First-principles data

compound  case  functional  remark  result
amorphous Ga-Zn oxide (Ga:Zn = 2:1)  Ga atom (bonded to 4 O at 1.82 to 1.90 Å) (the 4th highest in coupling of 4 such), defect-free, quenched sample 7  HSE06 on r2SCAN geometries  such values missed their lab check; a learned potential made the glass; the sign means little, as η is near 1  C_Q(⁷¹Ga) -11.1 MHz
amorphous InGaZnO4 with 6.9 OH per nm²  reaction O-SiH2Cl* + H2O → O-SiH2(OH)* + HCl (co-reactant's ligand exchange; following O-H* + SiH2Cl2 → O-SiH2Cl* + HCl; the grafted Si is bonded to one O of the surface), 1.16 nm² cell  ωB97M-V//r2SCAN+rVV10  not checked against measurements; one patch of a glass that a learned potential made  E_ads of the unreacted molecule (negative = bound) -0.71 eV; E_rxn at the most stable site found (separated products vs. separated reactants) -0.11 eV
cubic zinc-blende ZnO with 4.17% of the cations substituted by Mn  stress-free, one quasi-random Zn46Mn2O48 cell  r2SCAN+rVV10  -  effective coordination number (ECN) of Zn 4.0; mean bond length around Zn 1.966 Å; effective coordination number (ECN) of Mn 4.0; mean bond length around Mn 2.027 Å; effective coordination number (ECN) of O 4.0; mean bond length around O 1.968 Å
(NH2 + H)/GaN(10-10) (1 NH2 per top Ga site, 1 H per top N site)  etch step *Ga + *NH2 + HCl(g) → *Ga-Cl + NH3(g) (HCl turning NH2 into NH3; once the site has reacted with 1 HCl), 0.99 nm² cell  HSE06-D3(BJ)//r2SCAN+rVV10  not checked against measurements; includes the relief of any strain from the step before; other bonds change too  reaction energy from separated reactants to separated products -0.51 eV
the reaction cyclo[CCCHCHCCHCHCH]* → CHCHCCCHCHCCH* on Rh(100)  -  rev-vdW-DF2  not checked against measurements  reaction energy with each species adsorbed separately -1.08 eV
amorphous Ga-Zn oxide (Ga:Zn = 1:1)  O atom (bonded to 1 Ga and 3 Zn at 1.91 to 2.02 Å), defect-free, quenched sample 8  HSE06 on r2SCAN geometries  such values missed their lab check; a learned potential made the glass  nuclear quadrupole coupling constant C_Q of ¹⁷O -2.62 MHz
amorphous oxide of In and Ga in the atomic ratio 1:5  Ga atom (bonded to 4 O; to 5 O without the defect; 3.43 Å from the defect) at an O vacancy (charge +2; the missing O was bonded to 1 In and 2 Ga; nearest metals Ga at 2.4 Å, Ga at 2.6 Å, In at 2.6 Å, In at 3.0 Å and Ga at 3.1 Å)  r2SCAN  such values missed their lab check; a learned potential made the glass; includes a lasting rearrangement of the glass  C_Q(⁷¹Ga) -9.2 MHz; asymmetry parameter η of the electric field gradient tensor 0.20
(001)-oriented Si with an otherwise H-saturated 2×1 surface reconstruction  reaction CH3* + H* → CH4(g) (recombinative desorption) at facing atoms of two dimer rows (Si-CH3 and Ge-H), 2.36 nm² cell  r2SCAN+rVV10  its k-points omit Γ, so the gap may be too wide  highest occupied level of the slab relative to the vacuum level before the reaction -5.29 eV; E_LUMO − E_vac of the slab before reaction -3.32 eV; position of the slab's highest filled level on the vacuum scale following the reaction and release of any volatile product -5.12 eV